a free-standing (100) film of 6 cation layers cut from rock salt (Fm-3m) MgO, bare by r2SCAN+rVV10 (remark: not checked against measurements) => mean bond length of O bound to 5 cations (at the surface) 2.10 Å, mean Bader charge of O bound to 5 cations (at the surface) -1.68 e